{"compound": "Pb4GeTe5", "space_group": "I4", "method": "DFT (r2SCAN)", "volume [Å³ per atom]": 33.7}